DFT results

ordered PtS0.5SeTe0.5 (Pm), -1.2% (100) biaxial strain by PBE+D3(BJ) => lattice constant a 5.017 angstrom, b 3.746 angstrom, lattice parameter c 6.480 angstrom, density 9.652 g cm⁻³, average distance from each atom to its closest neighbor 2.482 angstrom, minimum first-shell coordination distance d_min of Pt 2.384 angstrom
ordered AlP0.25As0.5Sb0.25 (Pmm2) by DFT-PBEsol => lattice constant a 4.065 angstrom, b 8.149 angstrom, lattice parameter c 5.723 angstrom, density 3.596 g cm⁻³, average distance from each atom to its closest neighbor 2.444 angstrom, minimum first-shell coordination distance d_min of P 2.371 angstrom
BiHfLiO6Ti (F-43m), under 6 GPa by DFT-r2SCAN => lattice constant a 7.839 angstrom, density 7.422 g cm⁻³, average distance from each atom to its closest neighbor 2.092 angstrom, minimum first-shell coordination distance d_min of Hf 2.010 angstrom, maximum distance from Hf to its first-shell neighbors 2.010 angstrom, relative volume variation -2.913 %
KMnPtF5 (Imma) by PBE+U => lattice constant a 6.463 angstrom, b 7.596 angstrom, lattice parameter c 10.79 angstrom
Cs2FeLi3O4 (Ibam) by PBE+U => lattice constant a 5.103 angstrom, b 10.15 angstrom, lattice parameter c 12.04 angstrom
AlB2P2As (Imm2), -1% uniaxial strain along [010] by DFT-PBEsol => lattice constant a 3.414 angstrom, b 3.403 angstrom, lattice parameter c 15.29 angstrom, density 3.467 g cm⁻³, average distance from each atom to its closest neighbor 2.076 angstrom, minimum first-shell coordination distance d_min of P 2.019 angstrom
BaSrTiSnO6 (P4mm) by DFT-PBEsol => lattice constant a 4.027 angstrom, lattice parameter c 8.022 angstrom, density 6.222 g cm⁻³, average distance from each atom to its closest neighbor 2.141 angstrom
Cs2PbCdCl6 (P4/mmm), -0.5% biaxial strain in the (001) plane by DFT-PBEsol => lattice constant a 5.447 angstrom, lattice parameter c 10.71 angstrom, density 4.170 g cm⁻³, average distance from each atom to its closest neighbor 2.853 angstrom, minimum first-shell coordination distance d_min of Cl 2.513 angstrom, maximum distance from Cl to its first-shell neighbors 2.723 angstrom